Calculated properties

Crystal & Functional & Remark & ε(0) \\
\hline
amorphous As13Se56S31 & r2SCAN meta-GGA & a learned potential made the glass & 7.13 \\
amorphous silicon boron magnesium oxynitride (Si0.48B0.27Mg0.25O1.384N0.154) & r2SCAN meta-GGA & a learned potential made the glass & 5.44 \\
amorphous Zr58Hf31Ti11 oxide & r2SCAN meta-GGA & a learned potential made the glass & 22.7 \\
amorphous Si0.79Al0.21Ox & r2SCAN meta-GGA & a learned potential made the glass & 4.25 \\
amorphous Te0.6Ge0.25S0.15 & r2SCAN meta-GGA & a learned potential made the glass & 21.8 \\
amorphous Hf0.43La0.39Al0.18Ox & r2SCAN meta-GGA & a learned potential made the glass & 19.5 \\
amorphous Zn0.55Ga0.34W0.11Ox & r2SCAN meta-GGA & a learned potential made the glass & 13.4 \\
amorphous Si0.77B0.15Y0.08Ox & r2SCAN meta-GGA & a learned potential made the glass & 4.56 \\